DFT (r2SCAN) predicts that a (101̄2)-oriented surface of Zr₅Pb₃Te (zirconium lead telluride) in P6₃/mcm has a surface energy σ of 1.0 J/m².
DFT (r2SCAN) gives the (100) surface of Ta4FeCu in P4/mcc a surface energy σ of 2.6 J/m².
DFT (r2SCAN) gives a (112̄0)-oriented surface of K₆CdTe₄ (potassium cadmium telluride) in P6₃mc a surface energy σ of 0.2 J/m².
r²SCAN+rVV10 predicts that a BaC₂O₂N₄·3H₂O(1 0 0) slab in Pnma (remark: perhaps lowered by a distortion) has a surface energy σ of 0.2 J/m².
DFT (r2SCAN) gives an ordered Mg₀.₇₅Cd₀.₂₅Te(1 0 0) slab in P4̄3m a surface energy σ of 0.5 J/m².
DFT (r2SCAN) predicts that an intermetallic LiMgPdAl(3 3 1) slab in F4̄3m has a surface energy σ of 1.1 J/m².
r²SCAN+rVV10 gives a (1 1 0)-oriented surface of Nd₂CdSb₄ (neodymium cadmium antimonide) in P4̄m2 a surface energy σ of 0.8 J/m².
DFT (r2SCAN) predicts that a Dy₂SbSe(1 0 2) slab in Pmmn has a surface energy σ of 0.6 J/m².